DFT results

We ran r2SCAN on GeHfO8Si2 (Cmm2, #35) (at 4.5 GPa) and found that its ε_∞ (isotropic average) is 3.851 and its polarization-averaged long-wavelength refractive index is 1.962. We ran HSE06 on AgCuIn4 (P4/mmm, #123) and found that its average DOS within approximately ±0.2 eV of the Fermi level is 0.309 states/eV per atom. We ran PET-OMat-S (machine-learned potential) on FeMn4RuTi6 (I4/mmm, #139) and found that its atomic volume is 13 A^3/atom. We ran PBEsol on GaNb5 (P2/m, #10) (remark: doubtful: it relaxed to a cell whose proportions differ from the given one's by over 8%) and found that its bulk modulus K is 177 GPa. When Ge2N2O (Imm2) (+1.6% biaxial strain in the (001) plane) is calculated with r2SCAN, the calculated smallest direct gap is 3.252 eV. We ran SevenNet-0 (machine-learned potential) on Sc3WRu4 (P4/mmm) and found that its softest optical mode frequency at q = 0 (negative if unstable) is 48.98 cm-1. When BiIn3O16Ta4 (P1, #1) is calculated with r2SCAN+D3(BJ)-ATM, the calculated E_g is 3.3 eV. When Cd3Nb (Pm-3m, #221) is calculated with MACE-MPA-0 (machine-learned potential) (remark: without LO-TO splitting), the ω_max(Γ) is 184 cm-1. When GaTi3 (Pm-3n, #223) is calculated with PBEsol, the average DOS within approximately ±0.2 eV of the Fermi level is 1.205 states/eV per atom. We ran SevenNet-0 (machine-learned potential) on MgHfF6 (C2/m) (remark: doubtful; without LO-TO splitting) and found that its ω_max(Γ) is 657 cm-1. When Ti2InN (R3m) is calculated with AM05, the atomic volume is 14 A^3/atom. We ran HSE06 on As2Ca3 (P-3m1, #164) and found that its calculated E_g is 1.4 eV. When Mo2V5 (R-3m, #166) is calculated with PBEsol, the atomic volume is 14 A^3/atom. We ran HISS on GeSbZr (P4/nmm, #129) (+2% strain along [001], no Poisson relaxation) and found that its softest optical mode frequency at q = 0 (negative if unstable) is 99.67 cm-1. When AgPd2Pt2Sr (Imm2, #44) is calculated with HSE06, the average DOS within approximately ±0.4 eV of the Fermi level is 0.420 states/eV per atom, the highest zone-center phonon frequency of the computed cell is 241.8 cm-1 and the energy relative to the composition-weighted average of SrPd4Ag and SrPt4Ag in their F-43m forms is 1.652 meV atom⁻¹. We ran PET-OMat-S (machine-learned potential) on As2NbTa (Pc, #7) and found that its bulk modulus K is 168 GPa.